Within PBEsol on HSE06 geometries, Mg on Al's site next to Zr on Al's site in wurtzite AlN in P63mc (charge -1, spin 1/2, about Cs symmetry, nucleus: Al with 4 N at 1.87 to 1.88 Å, 2.96 Å from the atom with the most spin, mean of 2 alike) is found to have a quadrupole coupling eQVzz/h of ²⁷Al of 2.94 MHz and a net spin on the atom (in its Voronoi cell) of 0.021 electrons.
A Nb-on-Al substitution in corundum (Al2O3) (charge 0, spin 1, about C3 symmetry, nucleus: Al with 6 O at 1.84 to 1.98 Å, 3.57 Å from the atom with the most spin, mean of 3 alike) was studied in DD-PBE0 on HSE06 geometries (remark: the sign means little, as η is near 1), where its quadrupole coupling eQVzz/h of ²⁷Al equals 2.43 MHz.